Q: What does HSE06 hybrid DFT give for the (0001) surface of SnBi6Te10 in R-3m (Te termination above Bi, Te, Bi, Te, Te, Bi, Te and Sn, from the bulk band edges)?
A: The VBM depth below vacuum is 5.2 eV.

Task: estimate the HSE06 hybrid DFT result for the (100) surface of Ag2GeTe3 in Cmc21 (ending in AgTe over GeTe, from the bulk band edges).
Answer: VBM depth below vacuum 5.2 eV

Q: What does r2SCAN+U give for the (11-20) surface of AlFeF6 in R-3 (F termination above F, F and FeAl, from the bulk band edges)?
A: The VBM depth below vacuum is 11.8 eV.

Q: What does r2SCAN meta-GGA give for the (010) surface of Pb4NaCs3 in Cmcm (Cs termination above 2 Pb, from the bulk band edges)?
A: The VBM depth below vacuum is 2.1 eV.

Q: What does HSE06 hybrid DFT give for the (101) surface of orthorhombic dibarium silicate in Pnma (2 O termination above Ba, from the bulk band edges)?
A: The VBM depth below vacuum is 5.9 eV.

Q: What does r2SCAN+rVV10 give for the (11-1) surface of SnHgAg2Te3S in Cm (Te termination above Sn, from the bulk band edges)?
A: The VBM depth below vacuum is 5.1 eV.

Task: estimate the r2SCAN meta-GGA result for the (110) surface of perovskite GaYO3 in Pnma (O termination above a half layer of O and Y, from the bulk band edges).
Answer: VBM depth below vacuum 7.3 eV

Q: What does HSE06 hybrid DFT give for the (110) surface of InGa7As8 in F-43m (ending in InGa3As4 over Ga4As4, from the bulk band edges)?
A: The VBM depth below vacuum is 5.2 eV.